Simulation summary

* amorphous-phase InGaZnO4, O atom (bonded to 1 In and 2 Ga; 3.88 Å from the defect) at interstitial H (charge +1; as a hydroxyl; nearest metals Ga at 2.4 Å, Zn at 2.5 Å, Zn at 2.7 Å, Zn at 2.8 Å and Ga at 2.9 Å): r2SCAN (remark: such values missed their lab check; a learned potential made the glass; includes a lasting rearrangement of the glass) quadrupole coupling C_Q of ¹⁷O 5.60 MHz, field-gradient asymmetry η 0.40
* amorphous In-Ga-Zn-O (In:Ga:Zn = 2:1:1), O atom (bonded to 3 In and 1 Zn at 2.00 to 2.26 Å), defect-free, quenched sample 3: HSE06 on r2SCAN geometries (remark: such values missed their lab check; a learned potential made the glass) quadrupole coupling C_Q of ¹⁷O 3.36 MHz